KYHf2O6 (space group Amm2) was studied in PBE, where its crystal density equals 6.883 g/cm3, its mean distance to the closest neighbouring atom equals 2.144 angstrom, its cell parameter a equals 8.249 angstrom, its b-axis length equals 5.751 angstrom, its lattice parameter c equals 5.910 angstrom and its d_avg (Y site to first-shell neighbours) equals 2.228 angstrom.
Within PBEsol, Li2PbZrSe4 (space group Pmm2) is found to have a crystal density of 5.694 g/cm3, a mean distance to the closest neighbouring atom of 2.704 angstrom, a cell parameter a of 3.908 angstrom, a b-axis length of 5.447 angstrom, a lattice parameter c of 8.605 angstrom and an average distance from the Zr site to its 6 nearest neighbors of 2.698 angstrom.
Within PBEsol, half-Heusler TiPtSn (space group F-43m) (-1.5% biaxial strain in the (001) plane) is found to have a crystal density of 10.44 g/cm3, a mean distance to the closest neighbouring atom of 2.654 angstrom, a shortest bond length from Ti to its first coordination sphere of 2.654 angstrom, a longest Ti bond length in the first coordination shell of 2.654 angstrom and an ε⊥ (normal to the (001) plane) of 1.711 %.
Al2RuFeO6 (space group R3) was studied in PBEsol (remark: doubtful), where its crystal density equals 5.445 g/cm3, its mean distance to the closest neighbouring atom equals 1.895 angstrom, its cell parameter a equals 4.932 angstrom, its lattice parameter c equals 13.33 angstrom and its average distance from the Al site to its 6 nearest neighbors equals 1.933 angstrom.